DFT results

With r2SCAN + a Boltzmann size-effect model, we obtain for C49 TiSi$_{2}$ ((101)-oriented single crystal, current direction [10$\bar{1}$], completely diffuse boundary scattering at the surfaces) (remark: not checked against measurements; its bulk resistivity comes from a calculation that missed its lab check) a resistivity at 295 K for a film thickness of 5 nm of 35.0 μΩ·cm, a resistivity at 295 K for a film thickness of 10 nm of 24.5 μΩ·cm and a resistivity at 295 K for a film thickness of 20 nm of 18.8 μΩ·cm.
Calculations on L12 TaRh$_{3}$ (no grain boundaries, completely diffuse surface scattering, orientation average) with RPBE + a Boltzmann size-effect model (remark: not checked against measurements; its bulk resistivity comes from a calculation that missed its lab check) yield a resistivity at 295 K for a film thickness of 5 nm of 19.2 μΩ·cm, a resistivity at 295 K for a film thickness of 10 nm of 14.5 μΩ·cm, a resistivity at 295 K for a film thickness of 20 nm of 12.0 μΩ·cm and a resistivity at 295 K for a film thickness of 50 nm of 10.4 μΩ·cm.